Simulation summary

Calculations on Sr6Ni2RuO12 (C2/m) with hybrid DFT (HSE06) yield a calculated band gap of 0.0 eV.
With DFT (r2SCAN), we obtain for Sr2Ca3Ag4 (P21/c) a calculated band gap of 0.0 eV.
With hybrid DFT (HSE06), we obtain for Ca₃In₂Sn₃ (Cmcm) a calculated band gap of 0.0 eV.
With DFT (r2SCAN), we obtain for Sc2GaGe (P21/m) a calculated band gap of 0.0 eV.